## Ru(acac)3 adsorbed on Al-terminated RuAl(100) precovered with 1.9 CH3CH(CH2)CH3 per nm², 1.61 nm² cell, acac: acetylacetonate
RPBE//rev-vdW-DF2 results
remark: the same calculation in rev-vdW-DF2 missed its lab check on clean surfaces
ΔE_ads (negative for stable adsorption): -0.12 eV
adsorption energy relative to that on the clean surface (positive = destabilized): 0.75 eV